Calculated properties

Formula  System  Functional  Remark  Initial-state contribution to the O 1s binding energy shift from the average over O atoms in the defect-free film [eV]  ΔE_B(O 1s, initial state) with respect to the same site in the defect-free cell [eV]
melt-quenched amorphous InGaZnO₄ (quench rate 3 K/ps)  O atom (bonded to 3 In and 1 Ga; 3.25 Å from the defect) at an O vacancy holding one H (charge +1; as H on metal; the missing O was bonded to 2 In and 1 Ga; nearest metals Ga at 1.9 Å, In at 2.0 Å, In at 2.4 Å, Ga at 3.3 Å and Zn at 3.4 Å)  r²SCAN  not checked against measurements; a learned potential made the glass; without the cell's charged background, about 0.2 eV higher per unit of positive charge; with the core hole its sign may differ  0.29  0.08